DFT results

r2SCAN+D4 run on C5H10O3Se2 (P1) finished: density = 2.20 g/cm³
DFT (r2SCAN) run on Ca3La3Sb4 (Cmmm) finished: net moment = 0.10 μB per atom
hybrid DFT (HSE06) run on SrNa2P4O12 (C2) finished: calculated band gap = 7.09 eV
DFT (r2SCAN) run on Li2CdHfS4 (Pmn21) finished: volume = 23.1 Å³ per atom
r2SCAN+rVV10 run on Pd3CaP (Aea2) finished: volume = 17.6 Å³ per atom
r2SCAN+U run on KTiF4 (Cmcm) finished: energy of formation = -3.55 eV per atom
DFT (r2SCAN) run on Hf6SiAs2 (P-6) finished: energy of formation = -0.80 eV per atom
hybrid DFT (HSE06) run on LiAsN2 (Pna21) finished: calculated band gap = 4.92 eV
DFT (r2SCAN) run on SrNa4SeI4 (I-4) finished: energy of formation = -1.63 eV per atom
HSEsol run on K2SiP2 (Ibam) finished: calculated band gap = 1.91 eV
r2SCAN+rVV10 run on TlI3 (Pnma) finished: volume = 39.4 Å³ per atom
DFT (r2SCAN) run on Bi2NdO4Br (P4/mmm) finished: energy of formation = -2.12 eV per atom
DD-RSH-CAM with spin-orbit coupling run on SnTl4S4 (P-421c) finished: calculated band gap = 1.66 eV [measured: SnTl4S4 (P21/c): band gap 1.31 eV]
DFT (r2SCAN) run on cubic perovskite CoSrO3 (Pm-3m) finished: density = 5.92 g/cm³, energy above competing phases = 94 meV/atom, cohesive energy = 4.95 eV/atom, states at Fermi level = 0.54 per eV per atom [measured: density 5.605 g/cm³ (perovskite, from unit-cell volume)]
r2SCAN+rVV10 run on Ba2EuO3 (Cmcm) finished: volume = 18.7 Å³ per atom
DFT (r2SCAN) run on MnCrK2As2 (Pccm) finished: energy of formation = -0.54 eV per atom
DFT-PBEsol run on CoH3TeO6 (P63), compare: mixture finished: volume in PBEsol = 9.30 Å³ per atom, formation energy in PBEsol = -1.038 eV per atom
B3LYP run on PtCs2As2 (Cmcm) finished: energy of formation = -0.66 eV per atom
DFT (r2SCAN) run on Mn2CoCs2S4 (C222) finished: density = 4.01 g/cm³, energy above competing phases = 15 meV/atom, cohesive energy = 3.87 eV/atom
DFT (r2SCAN) run on TaCrSi (Pnma) finished: energy of formation = -0.45 eV per atom
r2SCAN+rVV10 run on NiBa2F6 (I4/mmm) finished: density = 5.67 g/cm³, energy above competing phases = -15 meV/atom, cohesive energy = 5.24 eV/atom
DFT-PBE run on LaBiB2O6 (P21/m) finished: energy of formation = -2.44 eV per atom
DFT-PBE run on Ga2Au3Mg (P-3m1) finished: volume = 17.9 Å³ per atom
DFT-PBE run on La2CaO4 (R-3m) finished: net moment = 0.00 μB per atom
hybrid DFT (HSE06) run on CuLiRb4O4 (C2/m) finished: calculated least direct gap = 2.85 eV
DFT-PBE run on EuIn (Pm-3m) finished: energy of formation = -0.50 eV per atom
DFT (r2SCAN) run on SrGdPt8B2 (P6/mmm) finished: energy of formation = -0.76 eV per atom
r2SCAN linear response, Monte Carlo run on NbRuK2O6 (P4/mmm), transition: Néel finished: Néel temperature by linear response = 421 K
r2SCAN+rVV10 run on delafossite InAgO2 (R-3m) finished: energy of formation = -1.27 eV per atom
DFT (r2SCAN) run on MnS (Pbcm) finished: energy of formation = -0.77 eV per atom [measured: MnS (amorphous): formation enthalpy -51.1 kcal/mol (298 K, precipitated)]
DFT (r2SCAN) run on BiPd (P213) finished: energy of formation = -0.13 eV per atom
PBEsol+DMFT at 600 K with a fixed double counting, paramagnetic run on Co2Ni2PdZn5 (P4/mmm), double counting: fixed, kelvin: 600 finished: paramagnet's gap by DMFT = 0.0 eV, mass enhancement by DMFT = 2.0, electronic heat capacity coefficient γ by DMFT, per formula unit = 36.0 mJ/(mol K²), paramagnet's largest lasting local moment along one axis by DMFT = 0.7 μB, largest instantaneous local moment along one axis by DMFT = 1.45 μB